formula; space group; functional; result
Ca3Ta4O12F2; R-3m; DFT (r2SCAN); "ρ 6.30 g/cm^3; formation energy ΔEcp relative to the most competing phases 21 meV per atom; cohesive energy Ec 6.93 eV per atom"
LaLuTe2; R-3m; r²SCAN+rVV10; "ρ 7.79 g/cm^3; formation energy ΔEcp relative to the most competing phases 16 meV per atom; cohesive energy Ec 5.00 eV per atom; electronic density of states at the Fermi level N(EF) 0.53 per eV per atom"
ordered Sn0.5Ge0.5S; Pmn2_1; rev-vdW-DF2; "ρ 4.67 g/cm^3; formation energy ΔEcp relative to the most competing phases 8 meV per atom"
SiSe; Cmc2_1; r²SCAN+D4; "ρ 3.61 g/cm^3; formation energy ΔEcp relative to the most competing phases 48 meV per atom"